DFT results

formula & system & theory & remark & result \\
\hline
clean tungsten (110) surface & TiCl4 adsorbed, 1.13 nm² supercell, gas pressure 10 Pa & transition-state theory on r²SCAN+rVV10 & - & log10 θ_mol,eq (fractional, non-reactive) at 250 °C 0.0 \\
interstitial H in amorphous In-Ga-Zn oxide (In:Ga:Zn = 4:1:1) & mean over O sites bonded to 2 In + 1 Ga + 1 Zn & r²SCAN & a learned potential made the glass; not checked against measurements & site energy relative to the O-site mean in charge state +1 0.11 eV \\
aqueous conversion of [AsCl2(OH)2]⁻ (seesaw, singlet) to [AsOCl2]⁻ (trigonal pyramidal, singlet) & balancing H2O in the liquid state & ωB97M-V/SMD//B3LYP-D4 with no outer waters & not checked against measurements & change in standard Gibbs free energy at 25 °C 18.0 kJ mol⁻¹ \\
oxygen vacancy in 1:2:1 amorphous In-Ga-Zn oxide (In:Ga:Zn cation ratio) & number of atoms: 171, sample index: 6 & r²SCAN + transition-state theory & a learned potential made the glass; not checked against measurements & activation energy of the defect's diffusivity at charge +2, 100 to 400 °C 1.31 eV; log10 of the Arrhenius prefactor of the diffusivity in cm²/s for charge +2 between 100 and 400 °C -1.9 \\
clean m-ZrO2(-111) & surface Zr atom (bonded to 6 O, and to O of the adsorbate; 0.8 Å below the adsorbate-free surface's top heavy atom; one of 2 alike) beside intact adsorbed HCOOH, adsorption density 0.75 nm⁻² & r²SCAN ΔSCF on r²SCAN+rVV10 geometries & its lab check passed, but had no case like this; its calibration, in a metal, may not carry over; at best metastable, as a reacted form is lower; less sure for a transition metal in a compound & Zr 3d5/2 core-electron binding energy (CEBE) from the adsorbate-free substrate's vacuum level on a scale anchored to one measured line 186.65 eV \\
a-HfO2 with a surface OH coverage of 6.7 per nm² & reaction [C4H9O3P]H* + MoCl5 → [C4H9O3P]MoCl4* + HCl at a full inhibitor layer of butylphosphonic acid (bound by BuPO3H2 + OH* → PC4H10O3* + H2O; 3.3 per nm²), less one molecule per cell,, 1.19 nm² supercell, gas pressure 10 Pa & transition-state theory on optB88-vdW//r²SCAN+rVV10 & not checked against measurements; from a constrained structure, not a true saddle; one patch of a glass that a learned potential made; the true top may be higher; with estimated vibrations & log10(k/s⁻¹) from the adsorbed state at 400 °C 0.1 \\
surface-bound NH3 on aluminum-terminated Al3Ta(110) & - & rev-vdW-DF2 & this method missed its lab check & chemisorption or physisorption energy (negative if bound) -0.86 eV \\
the reaction AlFI3* → AlFI2* + I* on Al/Rh-terminated RhAl(110) & - & RPBE//rev-vdW-DF2 & an adsorbate has partly split; the barrier may be too low, as DFT didn't follow the whole path & activation energy (E_a) relative to the adsorbed reactant state 0.14 eV \\
gas-phase reaction AsH2Br → AsH2 + Br & - & a collision-limit estimate on r²SCAN-D4//PBE0-D3(BJ) & not checked against measurements & log10(k∞,max/s⁻¹) at 200 °C -12.1; log10(k∞,max/s⁻¹) at 300 °C -7.2; log10(k∞,max/s⁻¹) at 400 °C -3.8 \\
α-cristobalite SiO2(101) with 4.9 single Si-OH groups per nm² & reaction O-WF5* + BEt3 → O-WEtF4* + BEt2F (ligand swap with a co-reactant; following O-H* + WF6 → O-WF5* + HF; the grafted W is bonded to one O of the surface), 1.63 nm² supercell & RPBE//r²SCAN+rVV10 & not checked against measurements & activation energy from the adsorbed state 1.84 eV; transition state energy with respect to the isolated reactants 2.30 eV; reverse activation barrier measured from the adsorbed final state 1.26 eV; energetic span δE, max(E_j − E_i) with state j after state i, desorption included 2.30 eV \\
gas-phase reaction Ge(NEtMe)2 → GeH(NEtMe) + MeN=CHMe & - & r²SCAN-D4//PBE0-D3(BJ) & not checked against measurements & reaction enthalpy change, ΔH_rxn (298 K) 123.5 kJ mol⁻¹ \\
zinc-blende SiC (3C, F-43m) containing 4.5×10²⁰ As atoms/cm³ in place of 0.926% of the Si atoms & periodically repeated neutral dopants, lattice constants fixed at the undoped r2SCAN values, no SOC & TASK on r²SCAN geometries & the same calculation in HSE06 missed its lab check & computed change in E_g with doping (host-like valence edge to host-like conduction edge) -0.017 eV \\
bare Si(001)-2×1 surface & reaction SiH3CH3(g) → SiH2CH3* + H* (dissociative adsorption; SiH2CH3 goes to the Ge atom and H to the Si atom) at the two atoms of one dimer (bare Si and bare Ge), 2.36 nm² supercell & transition-state theory on r²SCAN+rVV10 & this method missed its lab check on barriers & log10(k/s⁻¹) from the adsorbed state at 800 °C 10.5; log10(k/s⁻¹) from the adsorbed state at 1000 °C 10.8 \\
gaseous Cr(acac)3 & name: tris(acetylacetonato)chromium & ωB97M-V without VV10//ωB97X-D3(BJ) & not checked against measurements & α_iso (static, electronic) 36.3 Å³ \\
amorphous In-Ga-Zn oxide (In:Ga:Zn = 4:2:3) & In atom (bonded to 5 O; 3.89 Å from the defect) at an O vacancy holding two H (charge +2; as one H on metal and a hydroxyl; the missing O was bonded to 1 In, 1 Ga and 2 Zn; nearest metals Ga at 1.8 Å, Zn at 2.1 Å, In at 2.5 Å, Zn at 2.9 Å and Zn at 3.5 Å) & r²SCAN & not checked against measurements; a learned potential made the glass; without the cell's charged background, about 0.2 eV higher per unit of positive charge; with the core hole its sign may differ & initial-state In 1s core-level shift (CLS) from the mean In binding energy in the defect-free film 0.30 eV; In 1s binding energy shift in the initial-state approximation, relative to the same atom without the defect 0.42 eV \\
(111)-oriented CoSi2 with a bare surface ending in the atomic planes Si, Co, Si & C atom (in C3H5O; bonded to O and C, and to Co of the surface) of reacted EtCOOH (split into C3H5O (on Co and Si) and OH (on Si)), adsorption density 0.91 nm⁻² & r²SCAN ΔSCF on r²SCAN+rVV10 geometries & its lab check passed, but had no case like this; other products may be lower & C 1s core-level binding energy (CLBE, Fermi-level reference, aligned to one measured peak) 285.05 eV \\